Calculated properties

Formula, Symmetry, System, Functional, Remark, Result
the gas-phase dissociative electron attachment e⁻ + RuOCl2 → RuOCl + Cl⁻, -, -, ωB97M-V//ωB97X-D3(BJ), not checked against measurements; a ground state's spin is unsure, thermodynamic energy threshold E_thr at 0 K -0.11 eV
yttrium aluminum garnet (YAG), -, B(O), DFT-HSE06, this charge state isn't settled, "closest boron–oxygen distance, charge state +5 1.45 Å; displacement of B from the lattice site in charge state +5 2.40 Å; closest boron–oxygen distance, charge state +3 1.47 Å; displacement of B from the lattice site in charge state +3 1.61 Å; closest boron–oxygen distance, charge state +2 1.52 Å; displacement of B from the lattice site in charge state +2 1.27 Å"
Ge-substituted Hf0.5Zr0.5O2 with the tetragonal P42/nmc structure and an Ge cation fraction of 6.25%, -, "epitaxially strained to the (111) plane of the polar phase at +2% biaxial strain, in its own lowest-energy orientation, single Hf15Zr15Ge2O64 SQS", DFT-r2SCAN, "not checked against measurements; the tetragonal cell is distorted, and is tetragonal only on average", smallest pseudocubic lattice constant 5.069 Å; intermediate pseudocubic lattice parameter 5.131 Å; long-axis lattice parameter of the pseudocubic cell 5.253 Å
non-crystalline HfO2 with 6.7 surface OH groups per square nanometer, -, "reaction OH* + CF3C2H4SH → C3H4F3S* + H2O, 1.19 nm² supercell", r²SCAN+rVV10, one patch of a glass that a learned potential made, H–O separation at the saddle point for the bond that forms 1.24 Å; Hf–S separation at the saddle point for the bond that forms 2.73 Å; dTS(S–H) of the bond cleaved in the reaction 1.63 Å; minimum possible magnitude of the transition state's imaginary frequency 451 cm⁻¹
"aqueous conversion of [Ga(C6H4O2)(H2O)4]⁺ (octahedral, singlet, ligand bound by 2 phenolic O) to [Ga(C6H5O2)(OH)(H2O)4]⁺ (octahedral, singlet, ligand bound by 1 phenolic O, protonated at phenolic O)", -, "balanced by liquid water; ligand, in any protonation state: catecholate", r²SCAN-D4/SMD//B3LYP-D4 with no outer waters, not checked against measurements, standard free energy change ΔG° at 25 °C 31.7 kJ/mol
"free-standing h-BN monolayer with one B vacancy, the 3 atoms bordering it swapped for O, plus one Cd adatom", -, -, rev-vdW-DF2 on r²SCAN+rVV10 geometries, the same calculation in r2SCAN+rVV10 missed its lab check, "Eb at the lowest-energy site, relative to the free atom (positive = bound) 0.13 eV; penetration transition-state energy vs. free atom 4.61 eV; energy at the global minimum site vs. adatom on the pristine sheet 0.00 eV; energy of the penetration transition state referenced to the adatom on the pristine sheet 4.74 eV"
titanium (Ti), #194, F–vacancy complex, DFT-r2SCAN, not checked against measurements, log₁₀(N_vac/N_host) for a trapped F fraction of 0.5 at T = 100 °C -9.4; log₁₀(N_vac/N_host) for a trapped F fraction of 0.5 at T = 400 °C -5.6; log₁₀(N_vac/N_host) for a trapped F fraction of 0.5 at T = 800 °C -3.8
gaseous B(iPr)Cl, -, name: chloro(isopropyl)boron, ωB97M-V//ωB97X-D3(BJ), not checked against measurements, adiabatic ionization energy (AIE) 6.34 eV
adsorbate-free Ge(001)-(2×1), -, "reaction BH3(g) → BH2* + H* (dissociative adsorption; BH2 goes to the Sn atom and H to the Ge atom) at the two atoms of one dimer (bare Ge and bare Sn), 2.56 nm² surface cell", rev-vdW-DF2//r²SCAN+rVV10, not checked against measurements, energy change on going from the separated reactants to the product -0.93 eV
product complex of the gas-phase reaction Hf(CH3)2Cp2 + Si(OH)(OSiH3)3 → Hf(CH3)Cp2(OH) + Si(CH3)(OSiH3)3, -, singlet; second reactant: a molecular model of a lone silanol; surface modeled: silica, PBE0-D3(BJ)//ωB97X-D3(BJ), not checked against measurements, "H_rel (298 K, separated reactants as zero) -87.8 kJ/mol"
the reaction CH3CNC* → CH2CNC* + H* on Ru(10-15), -, -, optB88-vdW//rev-vdW-DF2, not checked against measurements, ΔE_rxn (species adsorbed separately) -0.03 eV
Si-doped polar orthorhombic HfO2 (Pca2₁) with Si on 6.25% of cation sites, -, "epitaxially strained to the (111) plane of the polar phase at +2% biaxial strain, in its own lowest-energy orientation, single Hf30Si2O64 SQS", DFT (LDA), not checked against measurements; the best-oriented polar phase is strongly distorted, calculated band gap (counting any defect levels) 4.2 eV
amorphous InGaZnO_x (In/Ga/Zn molar ratio 2/1/3), -, "O atom (bonded to 1 In, 2 Ga and 1 Zn; 2.74 Å from the defect) at an O vacancy (charge +2; the missing O was bonded to 2 In and 1 Zn; nearest metals Zn at 2.1 Å, In at 2.2 Å, In at 2.3 Å, In at 3.3 Å and Zn at 3.5 Å)", DFT-r2SCAN, such values missed their lab check; a learned potential made the glass, ¹⁷O NMR quadrupolar coupling parameter C_Q 3.47 MHz; quadrupolar asymmetry parameter ηQ 0.25
one Hf atom on free-standing pristine monolayer GaS, -, -, RPBE on r²SCAN+rVV10 geometries, "not checked against measurements; the highest hop lies on one face, not in the crossing; a lower state that displaces an atom of the sheet isn't counted", trans-sheet penetration energy barrier measured from the deepest adsorption or binding site 1.74 eV
Al(CH3)2I* dissociation into Al(CH3)I* and CH3* on Cu(111), -, -, harmonic transition-state theory on RPBE//rev-vdW-DF2, a bond is so stretched that an adsorbate may be little more than its pieces, "log10 of the reverse rate constant in s⁻¹ at 300 °C, per site at unit coverages 10.2"
reaction Ni(tmeda)Cl* + AlH3Cl* → NiH(tmeda)Cl* + AlH2Cl* on Al/Ni-terminated NiAl(110), -, tmeda: tetramethylethylenediamine, RPBE//rev-vdW-DF2, "the path may rise further; only an estimate, as no saddle converged; further bonds break past the saddle", reaction barrier referenced to the separately adsorbed reactants 2.03 eV